monoclinic YSc2N3 (C2/m), +0.5% equibiaxial strain in (001) / GGA-PBE / largest Y–ligand distance in the first coordination shell 2.388 Å / lattice strain Δd/d_0 of the (001) planes -0.222 %
orthorhombic RbYOTe (Pmm2), -2.25% equibiaxial strain in (001) / GGA-PBEsol / largest Y–ligand distance in the first coordination shell 2.127 Å / lattice strain Δd/d_0 of the (001) planes 3.445 %
monoclinic Y3AlO6 (Cm), +1.2% equibiaxial strain in (001) / GGA-PBEsol / largest Y–ligand distance in the first coordination shell 2.591 Å / lattice strain Δd/d_0 of the (001) planes -0.620 %
Y6TaNbO14 (C2/m), -1.5% biaxial strain in the (010) plane / GGA-PBE / largest Y–ligand distance in the first coordination shell 2.648 Å / lattice strain Δd/d_0 of the (010) planes 1.317 %
monoclinic YSc6InN8 (C2/m), +3% equibiaxial strain in (001) / GGA-PBEsol / largest Y–ligand distance in the first coordination shell 2.405 Å / lattice strain Δd/d_0 of the (001) planes -1.565 %
monoclinic Y2GeSiO7 (Cm), +1% strain applied along the [001] axis / GGA-PBEsol / largest Y–ligand distance in the first coordination shell 2.322 Å / average transverse strain -0.338 %
monoclinic LaYSc2O6 (Cm), +1.5% strain applied along the [100] axis / r²SCAN / largest Y–ligand distance in the first coordination shell 2.448 Å / average transverse strain -0.283 %
M'-type yttrium tantalate, pressure: 5 GPa / GGA-PBE / largest Y–ligand distance in the first coordination shell 2.491 Å / volume change -3.471 %